First-principles data

r²SCAN run on LiNbOsAl (No. 216) finished: interband ε_2 at 0.5 eV = 17, interband ε_2 at 0.75 eV = 20, interband ε_2 at 1 eV = 10, interband ε_2 at 1.25 eV = 11, interband ε_2 at 1.5 eV = 20, interband ε_2 at 2 eV = 17
r²SCAN run on YScB12 (No. 123) finished: interband ε_2 at 0.5 eV = 20, interband ε_2 at 0.75 eV = 6.5, interband ε_2 at 1 eV = 3.6, interband ε_2 at 1.25 eV = 4.0, interband ε_2 at 1.5 eV = 3.4, interband ε_2 at 2 eV = 1.9
r²SCAN run on Ce2Ir2Pb (No. 127) finished: interband ε_2 at 3 eV = 19, interband ε_2 at 5 eV = 9.4
r²SCAN run on MoSi2 (No. 62) finished: interband ε_2 at 3 eV = 19, interband ε_2 at 5 eV = 21